{"compound": "rhombohedral Ba2LaTaO6", "space_group": "R-3, No. 148", "system": "W-for-Ta substitution (W_Ta), substituted fraction x = 1/4", "method": "DFT-PBEsol", "remark": "doubtful", "total spin moment ms of the cell [μB]": 0.500, "largest atomic spin magnetic moment [μB]": 0.143}
{"compound": "rhombohedral Li2HfMoO6", "space_group": "R3, No. 146", "system": "neutral Li vacancy (V_Li) (3-fold site), 40-atom simulation cell", "method": "DFT-PBEsol", "total spin moment ms of the cell [μB]": 0.999, "largest atomic spin magnetic moment [μB]": 0.106}
{"compound": "Tl3SbS3", "space_group": "R3m", "system": "neutral Sb-on-S antisite, 28-atom cell", "method": "AM05", "remark": "doubtful", "total spin moment ms of the cell [μB]": 0.320, "largest atomic spin magnetic moment [μB]": 0.129}
{"compound": "CoRh2O4", "space_group": "I41/amd", "system": "Ga substituting for Co, 1 in 4", "method": "DFT-PBEsol", "remark": "doubtful: the moment doesn't fit the electron count, so bands are partly filled on this k-mesh", "total spin moment ms of the cell [μB]": 2.38, "largest atomic spin magnetic moment [μB]": 2.265}
{"compound": "trigonal YSc2In3N6", "space_group": "P3m1, No. 156", "system": "C-for-N substitution (C_N) (site 1 of 6), substituted fraction x = 1/18", "method": "DFT-PBEsol", "remark": "doubtful", "total spin moment ms of the cell [μB]": 0.343, "largest atomic spin magnetic moment [μB]": 0.053}
{"compound": "trigonal SiGe", "space_group": "P-3m1, No. 164", "system": "P-for-Ge substitution (P_Ge) (site 2 of 3), substituted fraction x = 1/24", "method": "HSEsol", "remark": "doubtful", "total spin moment ms of the cell [μB]": 0.500, "largest atomic spin magnetic moment [μB]": 0.013}
{"compound": "trigonal Al4Se3S", "space_group": "P3m1, No. 156", "system": "Ge-for-Al substitution (Ge_Al) (site 3 of 4), substituted fraction x = 1/16", "method": "HSEsol", "remark": "doubtful", "total spin moment ms of the cell [μB]": 0.500, "largest atomic spin magnetic moment [μB]": 0.014}
{"compound": "zinc-blende InP", "system": "neutral In-on-P antisite (In_P), 32-atom simulation cell", "method": "DFT-PBE", "remark": "doubtful: the moment doesn't fit the electron count, so bands are partly filled on this k-mesh", "total spin moment ms of the cell [μB]": 0.889, "largest atomic spin magnetic moment [μB]": 0.073}